DFT results

| compound | symmetry | functional | theoretical E$_g$ (direct) [eV] |
|---|---|---|---|
| Ca$_2$BiTaO$_6$ | Fm$\bar{3}$m | PBE0@PBE | 3.744 |